Calculated properties

LiPb2IrO6 (space group R3) was studied in HSE06, where its computed electronic band gap equals 0.00 eV.

RbCeZn2Cl8 (space group R-3) was studied in r²SCAN+U, where its first-neighbor distance r(Zn–Cl) equals 2.18 Å, its first-neighbor distance r(Ce–Cl) equals 2.78 Å and its first-neighbor distance r(Rb–Cl) equals 3.72 Å.

Within r2SCAN, Rh2AgGa2 (space group P4/mbm) is found to have a V/N of 14.8 Å³/atom.

tetragonal La2MgZr (space group P4/mmm, tetragonal) was studied in r2SCAN, where its unscreened Drude plasma energy equals 4.07 eV, its minimum principal-axis bare plasma energy ħω_p,min equals 3.44 eV, its energy of the lowest plasmon mode equals 11.24 eV, its −ε1/ε2 at 633 nm equals 0.73, its solar-weighted absorptance of an optically thick sample equals 30 % and its VLT (10 nm film) equals 23 %.